| Formula | Space group | Functional | Remark | Formation energy from the elements [eV/atom] |
|---|---|---|---|---|
| tetragonal Mg-Pd-Ag compound Mg₄PdAg | P4/mmm | DFT-LDA | - | -0.36 |
| MgSnO3 | P21/m | HSE06 hybrid DFT | - | -2.13 |
| GaAl4AsSb4 | R3m | DFT (PBEsol) | - | -0.14 |
| tetragonal AgCu₂AsSe₄ | I-42m | DFT (PBEsol) | - | -0.09 |
| rhombohedral Ge₃SnO₆ | R-3 | MACE-MPA-0 (machine-learned potential) | - | -1.36 |
| orthorhombic tantalum nickel boride TaNiB₄ | Cmmm | DFT (PBEsol) | - | -0.32 |
| orthorhombic NbRu₂CN₂ | Amm2 | SevenNet-0 (machine-learned potential) | - | 0.02 |
| hexagonal Pd-Cu-In compound Pd₂Cu₃In | P-62m | r2SCAN meta-GGA | - | -0.18 |
| tetragonal barium silver copper arsenide BaAgCuAs₂ | I-4m2 | HSE06 hybrid DFT | - | -0.57 |
| monoclinic AgHfPO₅ | C2/c | optB88-vdW | doubtful: it includes the strain energy of another functional's geometry | -2.57 |
| cubic Mg-Rh-Ni-In compound MgRhNiIn | F-43m | r²SCAN+rVV10 | - | -0.38 |
| Ti6SnPb | Amm2 | r²SCAN+SOC | - | -0.23 |
| tetragonal Ta-Nb-Mo compound TaNb₂Mo₃ | P4/mmm | DFT (PBEsol) | - | -0.15 |
| trigonal In₃Ga₃As₄Sb₂ | P3m1 | r²SCAN+D3(BJ)-ATM+SOC | - | -0.29 |
| tetragonal manganese aluminum carbide Mn₄AlC | I422 | DFT (PBEsol) | - | 0.25 |
| NaSnS2 | R-3m | DFT (PBEsol) | - | -0.75 |
| tetragonal silver gallium chloride AgGaCl₄ | I-4 | BEEF-vdW | doubtful: it relaxed to a cell whose proportions differ from the given one's by over 8% | -1.08 |
| trigonal P₂Se₃ | P-3m1 | RPA@r²SCAN | - | 0.13 |
| orthorhombic calcium lead zirconium oxide CaPbZr₂O₆ | Imm2 | DFT (PBEsol) | doubtful: two programs disagree under PBEsol | -2.94 |
| ZrPtIn | P-62m | PBEsol+SOC | doubtful: it includes the strain energy of another functional's geometry | -0.82 |
| Sc4Ag4AlIn3 | Imm2 | OFR2 | doubtful: it includes the strain energy of another functional's geometry | -0.37 |
| rhombohedral SrCd₂As₂O₈ | R-3 | r²SCAN+D3(BJ) | - | -1.81 |
| tetragonal beryllium cadmium selenide BeCd₃Se₄ | I-42m | HSE06 hybrid DFT | - | -0.77 |
| BiP3S6 | P21/m | DFT-LDA | doubtful: it includes the strain energy of another functional's geometry | -0.19 |